Calculated properties

The reaction Si-O + CH3OH → Si-OCH3 + H-O of one molecule with one Si-O bond in non-crystalline SiOCN with 11 atom % H (represented by Si₄₀O₄₀N₁₈C₁₀H₁₄) (at one 1.63 Å bond picked for a low transition state, with the attacked Si bonded to 4 O, and the leaving O to 2 Si at an angle of 156° to the bond, at the transition state) was studied in r²SCAN+rVV10 (remark: the glass is a bond-switching model), where its Bader effective charge of the Si being attacked equals 3.25 e, its AIM charge on the departing oxygen atom equals -1.52 e, its net atomic charge of the molecule's O from Bader analysis equals -1.32 e and its net atomic charge of the transferred H from Bader analysis equals 0.63 e. Within r²SCAN+rVV10, the reaction Si-Si + HCl → Si-Cl + H-Si of one molecule with one Si-Si bond in amorphous SiOₓ with x = 1.5 (modelled as Si44O66) (at one 2.33 Å bond picked as typical, with the attacked Si bonded to 3 O and 1 Si, and the leaving Si to 1 O and 3 Si at angles of 104°, 108° and 114° to the bond, in the product) (remark: the glass is a bond-switching model) is found to have a Bader effective charge of the Si being attacked of 3.20 e, an AIM charge on the departing silicon atom of 1.50 e, a net atomic charge of the molecule's Cl from Bader analysis of -0.77 e and a net atomic charge of the transferred H from Bader analysis of -0.64 e.